DFT results

[GGA-PBE] ordered GaP₀.₅As₀.₅ (P3m1): mean atomic volume = 22 Å3/atom
[GGA-PBEsol] InBP₂ (P3m1), (112̄0)-oriented surface, 7.3 Å slab: E_vac − E_CBM = 4.4 eV
[GGA-PBE] ordered ZnS₀.₅Se₀.₅ (P6₃mc), (101̄0)-oriented surface, 10.3 Å slab: IP = 5.6 eV
[HSE06+D3(BJ)-ATM] CsCaCl₃ (Cmmm), (110) biaxial strain ε∥ = -1.5%, ordered-cell indexing: computed largest gap near EF = 6.697 eV, computed HOMO-LUMO gap = 6.697 eV
[SCAN] Sn₂Ge₂Se₃S₅, two-dimensional (2D) nanosheet (remark: doubtful): IP = 6.5 eV
[optB88-vdW] Ta₂ZrN₃ (P6̄2m), (101̄0)-oriented surface, 9.2 Å slab (remark: doubtful: it includes the strain energy of another functional's geometry): surface energy = 3.1 J m⁻²
[GGA-PBEsol] MgCo₃O₄ (C2/m) (remark: not the ground state): magnetic moment = 1.1 μB per atom
[PET-OMAD-S (machine-learned potential)] Ti4CN (I-4m2), (100) surface, 6.2 Å film: surface energy = 2.0 J m⁻²
[r²SCAN] MoReS₂Te₂ (Imm2), phosphorus on the sulfur site (next to 1 Mo and 2 Re), 12.5% P substitution: D(E) averaged from about 0.4 eV below to about 0.4 eV above EF = 0.451 states/eV per atom
[GGA-PBEsol] ordered Hf₀.₂₅Ti₀.₇₅N (Cmmm), lead on the titanium site (site 2 of 2), 16.7% Pb substitution: D(E) averaged from about 0.4 eV below to about 0.4 eV above EF = 0.498 states/eV per atom
[PBE0@PBE] Bi3SbSe4Te2, sheet: computed energy band gap = 2.0 eV
[GGA-PBEsol] Hf₃Ta₅C₅ (Cm): mass density = 14.20 g/cm³, average nearest-neighbor distance = 2.183 angstrom, lattice parameter a = 10.88 angstrom, lattice parameter b = 6.275 angstrom, c = 6.234 angstrom, angle β between the conventional lattice vectors a and c = 124.5 °